WC run on GaZnHfMg in No. 47, same cell size and shape as MgTiZnGa finished: density of states N(E) averaged over approximately E_F ± 0.2 eV = 0.317 states/eV per atom, mean Fermi velocity ⟨v_F⟩ = 6.311 10⁵ m/s
r2SCAN run on RhIrMoV in No. 47 finished: density of states N(E) averaged over approximately E_F ± 0.2 eV = 0.811 states/eV per atom, mean Fermi velocity ⟨v_F⟩ = 5.220 10⁵ m/s, intraband plasma frequency ω_p (isotropic average) = 7.233 eV, directionally averaged resistivity–mean free path product = 6.077 10⁻¹⁶ Ω m²
PBEsol+SOC run on rhombohedral ScCuO2 finished: density of states N(E) averaged over approximately E_F ± 0.2 eV = 0.810 states/eV per atom, highest spin moment of any atom = 0.641 μB, maximum absolute local orbital moment = 0.077 μB
HSE06 run on In2Pt2Sr in No. 139 finished: density of states N(E) averaged over approximately E_F ± 0.2 eV = 0.425 states/eV per atom
SCAN+rVV10 run on SiGe8C in R3m finished: density of states N(E) averaged over approximately E_F ± 0.2 eV = 0.061 states/eV per atom
HISS run on SnAg2Sb in No. 160 finished: density of states N(E) averaged over approximately E_F ± 0.2 eV = 0.327 states/eV per atom, mean Fermi velocity ⟨v_F⟩ = 9.594 10⁵ m/s
rVV10 run on PtTa2S4Se2 in C2/m finished: density of states N(E) averaged over approximately E_F ± 0.2 eV = 0.172 states/eV per atom
LDA run on Ru3VB in No. 221 finished: density of states N(E) averaged over approximately E_F ± 0.2 eV = 0.491 states/eV per atom
PBEsol run on InV2 in No. 139 finished: density of states N(E) averaged over approximately E_F ± 0.2 eV = 0.705 states/eV per atom, mean Fermi velocity ⟨v_F⟩ = 3.465 10⁵ m/s, Voigt–Reuss–Hill shear modulus = 90.95 GPa, Young's modulus (Voigt–Reuss–Hill average) = 226.2 GPa, elastic tensor component C11 = 248.4 GPa, elastic tensor component C12 = 118.5 GPa
mBEEF run on FeCoNi in I4mm finished: density of states N(E) averaged over approximately E_F ± 0.2 eV = 0.820 states/eV per atom, mean Fermi velocity ⟨v_F⟩ = 3.512 10⁵ m/s, spin polarization around the Fermi energy = -63.65 %, highest spin moment of any atom = 2.832 μB
SCAN+rVV10 run on AlV2C MAX phase in No. 194, uniaxial [1-100] strain of +1.5% finished: density of states N(E) averaged over approximately E_F ± 0.2 eV = 0.542 states/eV per atom, E(ε) − E(0) = 2.229 meV/atom, uniaxial stress σ (positive in tension) = 4.196 GPa
TPSS run on ordered GeS1.5Te0.5 in No. 156, same cell size and shape as Hf2S3Te finished: density of states N(E) averaged over approximately E_F ± 0.2 eV = 0.335 states/eV per atom
HSE06 run on PdAuIn4 in P4/mmm finished: density of states N(E) averaged over approximately E_F ± 0.2 eV = 0.289 states/eV per atom
HSE06 run on Au3Cu in Cmmm finished: density of states N(E) averaged over approximately E_F ± 0.2 eV = 0.250 states/eV per atom, mean Fermi velocity ⟨v_F⟩ = 12.56 10⁵ m/s
r2SCAN+rVV10 run on LaCuSb in P63/mmc finished: density of states N(E) averaged over approximately E_F ± 0.2 eV = 0.770 states/eV per atom
LDA run on Al5CuW2 in No. 123 finished: density of states N(E) averaged over approximately E_F ± 0.2 eV = 0.117 states/eV per atom
PBEsol run on MnFeNiGa in F-43m finished: density of states N(E) averaged over approximately E_F ± 0.2 eV = 0.624 states/eV per atom, mean Fermi velocity ⟨v_F⟩ = 1.602 10⁵ m/s, spin polarization around the Fermi energy = 83.79 %, highest spin moment of any atom = 2.722 μB
PBEsol run on Cu2STe in R3m finished: density of states N(E) averaged over approximately E_F ± 0.2 eV = 0.774 states/eV per atom, mean Fermi velocity ⟨v_F⟩ = 4.738 10⁵ m/s, elastic tensor component C11 = 72.74 GPa, elastic tensor component C12 = 75.19 GPa, elastic tensor component C13 = 68.49 GPa, elastic tensor component C33 = 85.52 GPa
mBEEF run on Sn2Ru2LaSr in No. 99 finished: density of states N(E) averaged over approximately E_F ± 0.2 eV = 0.694 states/eV per atom
HSE06 run on Ga4BP4Sb in R3m, at 3 GPa finished: density of states N(E) averaged over approximately E_F ± 0.2 eV = 0.051 states/eV per atom
HSEsol run on CuNiSb2 in No. 164 finished: density of states N(E) averaged over approximately E_F ± 0.2 eV = 0.269 states/eV per atom, mean Fermi velocity ⟨v_F⟩ = 9.642 10⁵ m/s
rVV10 run on Al2Mo3Ti2Ta in No. 5 finished: density of states N(E) averaged over approximately E_F ± 0.2 eV = 1.157 states/eV per atom
r2SCAN+SOC run on SrAg2PbS4 in I-42m, +1.5% uniaxial strain along [100] finished: density of states N(E) averaged over approximately E_F ± 0.2 eV = 0.560 states/eV per atom
LDA run on ScTeSe in No. 8 finished: density of states N(E) averaged over approximately E_F ± 0.2 eV = 0.348 states/eV per atom